Simulation summary

Ag3S2O7 (P-1)
functional: r2SCAN
enthalpy of formation: -0.98 eV atom⁻¹